ωB97X-D3(BJ) predicts that the gas-phase abstraction Cu(iPr-amd) + OH → Cu(CH3CH(CH3)NC(CH2)NCH(CH3)CH3) + H2O (iPr-amd: N,N'-diisopropylacetamidinate) has a Hirshfeld charge of Cu in the first product of 0.37 e, a newly formed O–H bond distance in product 2 of 0.96 angstrom, a Mayer bond order of the new O-H bond in the second product of 1.00 and a Hirshfeld charge of the oxygen atom in the second product of -0.33 e.